Within r²SCAN, As in Si(001) under Sb at Δμ = −0.65 eV is found to have a surface free energy of 0.991 J/m2, a clearing chemical potential of -1.07 eV, an absolute chemical potential offset from the nearest phase boundary of 0.42 eV and an E_seg of -1.36 eV.